DFT results

crystal & system & method & remark & log10 k_des (s⁻¹) at 200 °C & log10 k_des (s⁻¹) at 300 °C & log10 k_des (s⁻¹) at 400 °C \\
\hline
Al(hfac)I2 adsorbed on Al/Cu-terminated θ-CuAl2(101) & hfac: hexafluoroacetylacetonate & detailed balance with unit sticking on rev-vdW-DF2 & this method missed its lab check on binding energies; some starts fell apart, so it may be short-lived & -0.9 & 2.5 & 4.9 \\